DFT results

ZnInAlO₄ in #63 was studied in hybrid DFT (HSE06), where its theoretical band gap equals 3.35 eV.